Q: What does DFT (PBEsol) give for Mo2TiSi3 (space group Amm2) (-0.75% uniaxial deformation along [010])?
A: The atomic volume is 14.0 Å³ per atom.